Formula & Method & Remark & Result \\
\hline
the reaction HfH(cyclo[CCHCHCHCH])Cp(NH)* → HfH(cyclo[CCHCHCHCH])(Cp)* + NH* on Hf/N-terminated HfN(100) & optB88-vdW//rev-vdW-DF2 & the same calculation in rev-vdW-DF2 missed its lab check & activation barrier from the adsorbed reactant 1.61 eV \\
the gas-phase oxidative addition CuCp + CH3CH2I → Cu(C2H5)CpI & ωB97M-V//ωB97X-D3(BJ) & - & Eckart tunneling factor at the highest transition state (100 °C) 1; Eckart tunneling factor at the highest transition state (200 °C) 1; Eckart tunneling factor at the highest transition state (300 °C) 1; Eckart tunneling factor at the highest transition state (400 °C) 1 \\